First-principles data

When Au at the Ag position (next to 8 Ag and 4 Zn) in Ag₄Zn in C2/m, monoclinic (1 in 28) is calculated with r²SCAN, the a-axis length is 4.848 Å, the unit cell dimension b is 14.73 Å, the length of lattice vector c is 2.912 Å, the avg. dopant–NN distance (12 neighbors) is 2.861 Å and the volumetric strain based on volume per atom is 0.028 %. When MgIrCoAl(110) surface in F4̄3m, cubic (4.2 Å film) is calculated with PBEsol+DMFT, the max. long-lived d moment (PM state) is 1.188 Bohr magnetons, the maximum instantaneous local moment of a d shell is 1.643 Bohr magnetons and the m*/m_band is 3.207. We ran PET-MAD-S 1.6 (machine-learned potential) on SnGe₈C(112̄0) surface in R3m, rhombohedral (5.9 Å film) and found that its surface energy σ is 0.74 J/m^2. When Sc₅SbSe₄ in Immm, orthorhombic is calculated with GGA-PBEsol, the V/N is 20.6 A^3/atom. We ran r²SCAN on a neutral vacancy on the Ba sublattice (13-fold site) in Ba₄Ag₂Ga in R3̄m, rhombohedral (28-atom cell) and found that its N(E) within ~0.4 eV of E_F is 0.809 states/eV per atom. When Ni at the Pt position in BaPtCu in P6̄m2, hexagonal (1 in 8) is calculated with r²SCAN, the N(E) within ~0.4 eV of E_F is 0.433 states/eV per atom. When KLiS in P63/mmc is calculated with BEEF-vdW, the computed energy band gap is 2.77 eV. We ran vdW-DF2 on a neutral vacancy on the Zn sublattice (site 2 of 2) in ZrTiIr₂Co₂Zn₂ in P4̄m2, tetragonal (32-atom cell) and found that its N(E) within ~0.4 eV of E_F is 0.464 states/eV per atom.